gas-phase reaction Sc(OiPr)3 + H2O → Sc(OH)(OiPr)2 + iPrOH / r2SCAN-D4//PBE0-D3(BJ) (remark: not checked against measurements) / reaction enthalpy at 298 K: 9.7 kJ/mol
a-InGaZnO$_4$, Zn atom (bonded to 4 O; 3.64 Å from the defect) at an O vacancy holding two H (charge 0; as two H on metals; the missing O was bonded to 2 In, 1 Ga and 1 Zn; nearest metals Ga at 2.1 Å, In at 2.2 Å, Zn at 2.3 Å, In at 2.5 Å and Zn at 3.2 Å) / r2SCAN (remark: such values missed their lab check; a learned potential made the glass) / ⁶⁷Zn NMR quadrupolar coupling parameter C_Q: -21.5 MHz / electric field gradient asymmetry parameter: 0.80
the reaction Ti(Cp)* + H* → Ti* + CpH* on N/Ti-terminated TiN(100) / RPBE//rev-vdW-DF2 (remark: a lower minimum lies just before the saddle) / E$_{TS}$ − E$_{IS}$, with the reactants adsorbed separately as the initial state: 2.63 eV
Hf$_{0.5}$Zr$_{0.5}$O$_2$:Lu (Pca2₁, 6.25% cation-site substitution, 1.56% of O sites vacant for charge balance), (001) film at -2% biaxial strain, one quasi-random Hf15Zr15Lu2O63 cell, single domain, axis 1 the long one and 3 along the polarization as counted from fluorite / r2SCAN (remark: not checked against measurements) / elastic stiffness C$_{11}$: 430 GPa / elastic stiffness C$_{22}$: 400 GPa / elastic stiffness C$_{33}$: 420 GPa / elastic stiffness C$_{23}$: 149 GPa / elastic stiffness C$_{13}$: 137 GPa / elastic stiffness C$_{12}$: 193 GPa
SiO$_2$(101) (α-cristobalite, 4.9 single silanols/nm²), cell's unreacted O-H bonds (2, held in place) around the step O-H* + Hf(OMe)4 → O-Hf(OMe)3* + MeOH, 1.6 nm² cell / PBEsol Born charges (remark: not checked against measurements; rough, from few k-points) / total IR int. of their str. modes (before step, out-of-plane E-field): 12 km/mol
post-reactive complex for SnCl$_4$ + AlI$_3$ → SnCl$_3$I + AlClI$_2$ (ligand exchange, gas phase), singlet / r2SCAN-D4//ωB97X-D3(BJ) (remark: not checked against measurements) / enthalpy change from the free reactants at 298 K: -70.2 kJ/mol
GaN (P63mc) with S on 1.39% of the N sites (6.1×10²⁰ cm⁻³), periodic array of neutral dopants, at the undoped r2SCAN lattice, no spin-orbit coupling / LAK on r2SCAN geometries (remark: the same calculation in HSE06 missed its lab check) / calculated doping-induced band gap change between the host-like band edges: 0.015 eV
Ge (germanium) (space group Fd$\bar{3}$m), in shear on (111) along [11-2], other stresses relaxed / RPBE / shear component of the Cauchy stress at an imposed shear strain of 21%: 4.77 GPa / shear component of the Cauchy stress at an imposed shear strain of 24.5%: 4.94 GPa / shear component of the Cauchy stress at an imposed shear strain of 28%: 4.96 GPa / shear component of the Cauchy stress at an imposed shear strain of 31.5%: 4.86 GPa
Ti-site co-substituted SrTiO$_3$ perovskite (1 Al + 1 Ta, 8-f.u. cell), lowest arrangement found, stress-free, space group Pm, pseudocubic axes a ≤ b ≤ c / r2SCAN+rVV10 (remark: not checked against measurements; omits the quantum motion that keeps real SrTiO3 non-polar; includes local shifts around the defects) / average a-axis polar displacement of titanium atoms: 0.029 Å / average polar displacement of Ti along b: 0.027 Å / polar displacement parallel to c averaged over titanium sites: 0.000 Å
AlN (wurtzite), Ca content 8.33% and Si content 8.33% of cation sites, (0001) film at +1% biaxial strain, one quasi-random Al40Ca4Si4N48 cell, single domain / r2SCAN+rVV10 (remark: not checked against measurements) / elastic stiffness C$_{11}$: 339 GPa / elastic stiffness C$_{12}$: 120 GPa / elastic stiffness C$_{13}$: 109 GPa / elastic stiffness C$_{33}$: 309 GPa / elastic stiffness C$_{44}$: 109 GPa
hydroxylated monoclinic HfO$_2$($\bar{1}$11) with terminal and bridging OH densities of 2.3 and 2.3 nm⁻² respectively, band of the O-H stretch of hydrogen-bonded OH bonded to two Hf (the lower in wavenumber of 2 such; one mode per cell) at the reacting site after the step O-H* + Hf(OMe)4 → O-Hf(OMe)3* + MeOH, 1.3 nm² cell / rev-vdW-DF2 (remark: the product may have lower forms) / average bond length for the stretching mode: 1.003 Å
oxygen impurity at the CSL Σ7 (21$\bar{3}$0)[0001] symmetric tilt boundary in close-packed hexagonal ruthenium, most stable interstitial site, one solute atom per 0.61 nm² / r2SCAN (remark: this method missed its lab check) / segregation energy relative to an interstitial site in bulk Ru (negative = favorable segregation): -2.05 eV
scission of surface-bound COOH into surface-bound CO and OH on the Ni/Si termination of NiSi(111) / rev-vdW-DF2 (remark: not checked against measurements) / reaction energy for separately adsorbed reactants and products: -0.69 eV
*Al(C$_2$H$_5$)Br → *AlBr + *C$_2$H$_5$ on the Al-terminated (110) facet of Al$_3$Ti / r2SCAN+rVV10//rev-vdW-DF2 (remark: this method puts whole depositions too far uphill) / reaction energy for separately adsorbed reactants and products: 0.51 eV
fluorinated monoclinic ZrO2(-111), with 18.0 F per nm², etch step *ZrF5 + HF(g) → *ZrF5-F + H (on 1 O) (HF splitting its H-F bond), 1.33 nm² cell / HSE06-D3(BJ)//r2SCAN+rVV10 (remark: a surface atom is also pulled from its site; the surface is metastable, as it has a lower form) / calculated band gap of the thin slab with adsorbed products, including surface states: 5.70 eV
gas-phase ion-pair formation e⁻ + ZrCl4(PMe3) → ZrCl3(PMe3)⁺ + Cl⁻ + e⁻ / B2GP-PLYP-D3(BJ)//ωB97X-D3(BJ) (remark: not checked against measurements) / thermodynamic threshold (T = 0 K): 7.04 eV
the 180° domain wall on (10-10) in wurtzite SiC, the zigzag inversion boundary IDB*, at -4% biaxial strain across the polar axis / PBEsol (remark: not checked against measurements) / wall energy: 574.1 mJ/m² / activation energy per unit area for moving the entire domain wall one step: 1183.4 mJ/m² / polarization change across the domain wall: 420.9 μC/cm²
antipolar orthorhombic (Pbca) ZrO2 with La on 6.25% of the cation sites and compensating vacancies on 1.56% of the O sites, with the dopants filling adjacent cation planes in turn, normal to the polar phase's b axis, stress-free, Zr30La2O63 cell / LDA (remark: not checked against measurements) / shortest axis of the pseudocubic unit cell: 5.018 Å / intermediate pseudocubic lattice parameter: 5.071 Å / length of the longest pseudocubic cell edge: 5.233 Å
gas-phase DEA channel AlF$_3$(thf) + e⁻ → AlF$_3$⁻ + THF, thf: tetrahydrofuran / PBE0-D3(BJ)//ωB97X-D3(BJ) (remark: not checked against measurements) / thermodynamic threshold (T = 0 K): 0.57 eV
an As dangling bond (backed by two Ga) near the interface of Al2O3 on As-terminated GaAs(001), 0.7 Å into the GaAs from interface 1, the upper As-terminated (001) face of GaAs against Al2O3, total charge +1, reaction: As-H + H on an anion → bare As + H2 / r2SCAN (remark: one path at one site in one model; the bonds that change differ from those named; not checked against measurements) / barrier for the forward reaction: 0.14 eV / E$_a$,rev: 2.12 eV / reaction energy ΔE$_r$ (E$_{FS}$ − E$_{IS}$): -1.99 eV
zinc blende Al$_{0.67}$Sc$_{0.33}$N doped with 16.7% Y on the cation sites, stress-free, one quasi-random Al24Sc16Y8N48 cell / r2SCAN+rVV10 / cell volume normalised by the number of cation sites: 25.53 Å3
the reaction CH2CHCHCH2* → CH2CHCHCH* + H* on Si-terminated C54-TiSi2(111) / RPBE//rev-vdW-DF2 / activation energy from the adsorbed reactant: 1.12 eV / transition-state energy referenced to the vapour-phase reactant: 0.72 eV
clean (110) surface of molybdenum, Cl atom (bonded to Si, and to Mo of the surface) of intact adsorbed SiH2Cl2, coverage 0.89 per nm² / PBEsol ΔSCF on r2SCAN+rVV10 geometries (remark: not checked against measurements; at best metastable, as a reacted form is lower) / BE(Cl 2p3/2) + Φ(adsorbate-free surface) − BE(Cl 2p3/2, Cl bonded to Si in SiH$_2$Cl$_2$ gas): -2.81 eV
TlTe (thallium monotelluride) (space group I4/mcm), r2SCAN structure / r2SCAN (remark: without dispersion, so weakly bound layers or chains may lie too far apart) / Sharvin conductance per unit area through the (001) plane: 0.219 ×10¹⁵ S/m² / Sharvin conductance per unit area through the (100) plane: 0.0738 ×10¹⁵ S/m² / Sharvin conductance per unit area through the (110) plane: 0.0730 ×10¹⁵ S/m² / Sharvin conductance per unit area through the (101) plane: 0.202 ×10¹⁵ S/m² / Sharvin conductance per unit area through the (111) plane: 0.189 ×10¹⁵ S/m²